{"compound": "Y3Bi4O8Cl5", "space_group": "No. 99", "method": "r²SCAN+rVV10", "lightest principal electron mass [m_0]": 0.32, "DOS effective mass of electrons mde [m_0]": 0.68, "energy separation to the next conduction band at the CBM [eV]": 1.15, "minimum energy separation to the next conduction band for states near the CBM [eV]": 1.14, "effective hole mass mh* along the direction of smallest mass [m_0]": 0.82, "valence-band DOS effective mass [m_0]": 2.33}
{"compound": "LaAgO2", "space_group": "P63/mmc", "method": "DFT-r2SCAN", "lightest principal electron mass [m_0]": 0.63, "electron effective mass in the heaviest direction [m_0]": 0.99, "DOS effective mass of electrons mde [m_0]": 0.82, "energy separation to the next conduction band at the CBM [eV]": 0.86, "minimum energy separation to the next conduction band for states near the CBM [eV]": 0.59, "energy separation between the CBM and the opposite-spin conduction band edge [eV]": 0.00}
{"compound": "IrAsTe", "space_group": "No. 198", "method": "r²SCAN+rVV10", "lightest principal electron mass [m_0]": 0.89, "electron effective mass in the heaviest direction [m_0]": 0.89, "DOS effective mass of electrons mde [m_0]": 0.85, "energy separation to the next conduction band at the CBM [eV]": 0.57, "minimum energy separation to the next conduction band for states near the CBM [eV]": 0.46, "effective hole mass mh* along the direction of smallest mass [m_0]": 0.36}